{"compound": "trigonal Te", "method": "r²SCAN+D3(BJ)", "min. optical phonon freq. at Γ (imag. as negative) [cm⁻¹]": 88.81}
{"compound": "Mg2HgSn2S5", "space_group": "I4/mmm, no. 139", "method": "SevenNet-0 (machine-learned potential)", "min. optical phonon freq. at Γ (imag. as negative) [cm⁻¹]": -29.79}
{"compound": "InAuP2O6", "space_group": "C2", "method": "MACE-MPA-0+D3(BJ) (machine-learned potential)", "min. optical phonon freq. at Γ (imag. as negative) [cm⁻¹]": -71.24}
{"compound": "KNi2Se2", "space_group": "I4/mmm, no. 139", "system": "+2% (001) biaxial strain, out-of-plane dimension fixed", "method": "PET-MAD-S 1.6 (machine-learned potential)", "min. optical phonon freq. at Γ (imag. as negative) [cm⁻¹]": -51.15}